DFT results

amorphous TiO2, one H2 molecule | PBE0-D3(BJ) on r²SCAN+rVV10 geometries (remark: not checked against measurements; a learned potential made the glass) | solution energy at the lowest site (from the free gas, negative if bound, median over 5 cells): 0.05 eV
amorphous In-Ga-Zn oxide (In:Ga:Zn = 1:3:2), In atom (with a share of the trapped electrons; neighbours O at 2.08, 2.19 and 2.37 Å; nearest metal Ga at 2.71 Å; 2.96 Å from the defect) at an O vacancy holding one H (charge -1; as H on metal; the missing O was bonded to 1 In and 2 Ga; nearest metals Ga at 1.8 Å, Ga at 2.0 Å, Ga at 2.8 Å, In at 3.0 Å and Zn at 3.3 Å) | HSE06 ΔSCF on r²SCAN geometries (remark: not checked against measurements; a learned potential made the glass; metals trap two of the electrons, and in HSE06 such forms are almost never as stable as charge +1; includes a lasting rearrangement of the glass; without the cell's charged background, about 0.2 eV higher per unit of positive charge) | core-level In 3d binding-energy shift (relative to its element's mean in the defect-free film): -0.32 eV
reaction Rh(acac)(cod)* → Rh(cyclo[CH2CH2CHCHCH2CHCHCH])(acac)* + H* on Rh(111) precovered with 0.6 acac per nm², 1.57 nm² cell, acac: acetylacetonate, cod: 1,5-cyclooctadiene | harmonic transition-state theory on RPBE//rev-vdW-DF2 (remark: may be too fast, as any rise to the separated fragments isn't counted) | log10 of the reaction probability per collision from the gas (300 °C, if the layer doesn't block it): -20.2
layered hexagonal (held flat) Ga₀.₇₅Sc₀.₂₅N with O on 6.25% of anion sites and compensating vacancies on 2.08% of cation sites, fully relaxed, single Ga₃₅Sc₁₂N₄₅O₃ SQS | r²SCAN+rVV10 | mean Bader charge of Ga: 1.69 e | mean Bader charge of Sc: 1.91 e | mean Bader charge of N: -1.73 e | mean Bader charge of O: -1.35 e
dissociation of adsorbed Ir(CF₃C(O)CC(CF₃)O) into Ir* and CF₃C(O)CC(CF₃)O* on Ir(111) | optB88-vdW//rev-vdW-DF2 (remark: this method puts whole depositions too far uphill) | reaction energy (each species adsorbed separately): 0.31 eV
cleavage of the Ge–O bond by aqueous HF₂⁻ in the Ge(OH)₂F-OGe(OH)₃ cluster model of GeO₂, 3 additional explicit waters, etchant concentration 1 mol/L, associative mechanism, alternative to the lowest-energy path located | LC-ωPBE-D3(BJ)/SMD//B3LYP-D4 (remark: this method missed its lab check) | Gibbs energy barrier at 25 °C (largest rise from the reactants or any minimum reached first): 45.4 kJ/mol
the gas-phase reaction Se(NMe2)2 + H2O → Se(NMe2)(OH) + HNMe2 | transition-state theory on r²SCAN-D4//ωB97M-V (remark: not checked against measurements; the barrier from the reactants' complex may be much higher) | log10 of the rate per molecule in s⁻¹ under 100 Pa of the co-reactant (200 °C): -9.2 | log10 of the rate per molecule in s⁻¹ under 100 Pa of the co-reactant (300 °C): -7.1 | log10 of the rate per molecule in s⁻¹ under 100 Pa of the co-reactant (400 °C): -5.6
interstitial H in a-InGaZnO₄ at a reduced density of 4.75 g/cm³, N = 168 atoms, sample 4, EF − E_CBM = 0, with respect to ½H₂ | DFT-r2SCAN (remark: a learned potential made the glass; the activation energy is too high, to judge by measurements) | lowest formation energy plus long-range migration barrier (charge +1): 0.33 eV
gas-phase ligand-exchange reaction Si(CH₃)₄ + AlH₃ → SiH(CH₃)₃ + AlH₂(CH₃) | transition-state theory with Eckart tunneling on r²SCAN-D4//ωB97X-D3(BJ) (remark: not checked against measurements) | log10 of the rate constant in cm³ molecule⁻¹ s⁻¹ (100 °C, high-pressure limit): -24.3 | log10 of the rate constant in cm³ molecule⁻¹ s⁻¹ (200 °C, high-pressure limit): -22.0 | log10 of the rate constant in cm³ molecule⁻¹ s⁻¹ (300 °C, high-pressure limit): -20.5 | log10 of the rate constant in cm³ molecule⁻¹ s⁻¹ (400 °C, high-pressure limit): -19.5
freestanding AlN thin film with (100) surfaces and 6 cation layers derived from the Fm-3m rocksalt structure, nothing adsorbed on either face | r²SCAN+rVV10 (remark: this method missed its lab check) | change from the bulk in the spacing between cation layers 1 and 2 (counted from the surface, mean of both faces): -1.7 % | change from the bulk in the spacing between cation layers 2 and 3 (counted from the surface, mean of both faces): 0.3 % | change from the bulk in the spacing between cation layers 3 and 4 (counted from the surface, mean of both faces): -0.1 %
bare (010) β-Ga₂O₃, Mo atom (in ClMoO2; bonded to 2 O and Cl, and to 2 O of the surface) of the adsorbed product of the step MoO2Cl2 → MoO2Cl* + Cl*, at a coverage of 0.73/nm² | HSE06 ΔSCF on r²SCAN+rVV10 geometries (remark: its lab check passed, but had no case like this; the surface is metastable, as it has a lower form; its calibration, in a metal, may not carry over; the product may have lower forms; less sure, as electrons probably drifted into a level that the hole pulls down; functionals disagree widely; less sure for a transition metal in a compound) | core-level Mo 3d5/2 binding energy (from the vacuum level of the adsorbate-free surface, calibrated to one measured line): 239.36 eV
a-SiN:H ([H] = 20 at.%, cell composition Si₄₄N₆₂H₂₆), one Xe atom, at the bottleneck of one cell, in a ring of 7 Si and 7 N atoms, centered 1.38 Å from the nearest atom of the unperturbed glass, shortest contact Xe–H 2.28 Å | rev-vdW-DF2 on r²SCAN+rVV10 geometries (remark: not checked against measurements; the glass is a bond-switching model; bonds of the glass change; counted from a lower form of the glass) | barrier to diffusion (highest point of the easiest path through the glass, relative to the lowest site): 5.33 eV
gaseous SeBr3, name: selenium tribromide | PBE0-D3(BJ)//ωB97X-D3(BJ) (remark: not checked against measurements) | vertical ionization energy: 8.92 eV | adiabatic ionization energy: 7.95 eV | vertical electron affinity: 2.95 eV | adiabatic electron affinity: 3.78 eV | anion vertical detachment energy: 4.04 eV
amorphous Si₃N₄ surface with 4.3 NH₂ nm⁻² and 4.3 NH nm⁻², reaction [C4H7O2]* + Hf(NMe2)4 → NMe2* + [C4H7O2]Hf(NMe2)3 (Hf(NMe2)4 = tetrakis(dimethylamido)hafnium) at a full inhibitor layer of butanoic acid (bound by nPrCOOH + NH2* → C4H7O2* + NH3; 4.3 per nm²), cell footprint 1.16 nm², gas pressure set to 10 Pa | transition-state theory on ωB97M-V//r²SCAN+rVV10 (remark: not checked against measurements; from a constrained structure, not a true saddle; its edge-sharing tetrahedra may be unusually reactive; one patch of a glass that a learned potential made; the slab has a lower form; with estimated vibrations) | Arrhenius activation energy of the reaction from the adsorbed state (250 °C): 4.56 eV | log10 of the rate constant of the reaction from the adsorbed state in s⁻¹ (250 °C): -35.3 | log10 of the reaction probability per collision (250 °C): -47.7
SiI₃N(C(CH₃)(NCH₃))(CH₃)* → Me-amd* + SiI₃* on Ni-terminated δ-Ni₂Si(100) (b < a < c), Me-amd: N,N'-dimethylacetamidinate | RPBE//rev-vdW-DF2 (remark: the path may rise further; only an estimate, as no saddle converged; further bonds break past the saddle) | energy of the transition state relative to the gas-phase reactant: -0.02 eV
amorphous SiO2 with 4.1 OH per nm², etch step (*O)3SiF + HBr(g) → (*O)2SiBrF + *OH (HBr breaking the Si-O back bond), at the Si that starts bonded to F at 1.56, O at 1.61, O at 1.62 and O at 1.63 Å, whose 1.63 Å bond breaks, 1.45 nm² cell | HSE06-D3(BJ)//r²SCAN+rVV10 (remark: one patch of a glass that a learned potential made; one site of one small amorphous model; the surface is metastable, as it has a lower form) | computed gap of the thin slab with its surface states (before the step): 7.30 eV | highest occupied level of the slab (before the step, relative to vacuum): -9.00 eV | lowest unoccupied level of the slab (before the step, relative to vacuum): -1.70 eV | computed gap of the thin slab with its surface states (at the transition state): 6.34 eV | computed gap of the thin slab with its surface states (with the products adsorbed): 7.19 eV
corundum (Al₂O₃), point defect In_Al, charge -1, spin 1/2, about C3 symmetry, nucleus: O with 4 Al at 1.85 to 1.99 Å, 3.15 Å from the atom with the most spin, mean of 3 alike | PBEsol on HSE06 geometries (remark: this charge is never the stable one) | isotropic ¹⁷O hyperfine coupling a: -11.7 MHz | axial ¹⁷O hyperfine coupling b (A∥ = a + 2b): -0.43 MHz | quadrupole coupling eQVzz/h of ¹⁷O: 2.19 MHz | net spin on the atom (in its Voronoi cell): 0.006 electrons
diamond cubic Si, point defect Nb_Si, charge 0, spin 1/2, about D2d symmetry, nucleus: Si with 3 Si at 2.34 to 2.35 Å and 1 Nb at 2.51 Å, 2.51 Å from the atom with the most spin, mean of 4 alike | PBEsol on HSE06 geometries (remark: the isotropic part lacks core polarization) | isotropic ²⁹Si hyperfine coupling a: 23.0 MHz | axial ²⁹Si hyperfine coupling b (A∥ = a + 2b): 0.70 MHz
an isolated pair of neutral Kr and Os atoms, lowest electronic state found, relative to the separate atoms | scalar-relativistic Hartree-Fock (remark: not checked against measurements; lacks spin-orbit coupling, which matters here) | interaction energy (1.1 Å apart): 148.5 eV | interaction energy (1.2 Å apart): 96.78 eV | interaction energy (1.3 Å apart): 64.25 eV | interaction energy (1.4 Å apart): 43.38 eV | interaction energy (1.5 Å apart): 29.77 eV | interaction energy (1.6 Å apart): 20.66 eV
C_i near the SiO₂/4H-SiC(112̄0) interface, 0.9 Å into the amorphous SiO2 from interface 1, bonded to 1 C + 1 O at charge +2, bonded to 1 O at charge -2 | DFT-HSE06 (remark: one site in one model) | net spin moment (charge state +1): 1 μB | length of the C atom's shortest bond, to O (charge state +1): 1.182 Å | intrinsic atomic orbital (IAO) charge of the C atom (charge state +1): 0.23 e | largest Hirshfeld spin of one atom, on O (charge state +1): 0.39 μB
initially bare Si0.5Ge0.5(100), with buckled dimers (p(2×2)), after adsorbing 4.9 Br per nm², removal of one surface atom as GeBr4(g), 1.23 nm² supercell | HSE06//r²SCAN+rVV10 (remark: not checked against measurements; an upper bound; one random arrangement of the alloy) | removal energy (at the easiest site found, with any ligands taken from the surface): 5.89 eV
LuIr3B2 in P6/mmm, r2SCAN structure | DFT-HSE06 | mean Fermi velocity: 6.78 ×10⁵ m/s
isolated Sn atom on defective free-standing ML 1T-ZrS₂ (one V_S, upper S sublayer) | RPBE on r²SCAN+rVV10 geometries (remark: not checked against measurements; assumes that the spin changes freely) | barrier to pass through the sheet from where it lands (from above): 3.24 eV | barrier to pass through the sheet from where it lands (from below): 2.61 eV
zinc-blende GaAs in F4̄3m, cubic, N_As–V_As center, charge -1, atom: Ga with 1 N at 2.11 Å, 2 As at 2.54 to 2.72 Å and 1 Ga at 2.86 Å, 2.1 Å from the defect | r²SCAN ΔSCF (remark: such values missed their lab check, which had only other elements; one k-point can split like atoms by about 0.3 eV) | core-level Ga 2p binding-energy shift (relative to the perfect crystal): -0.31 eV | initial-state part of the Ga 2p shift (relative to the perfect crystal): -0.27 eV | final-state (screening) part of the Ga 2p shift (relative to the perfect crystal): -0.04 eV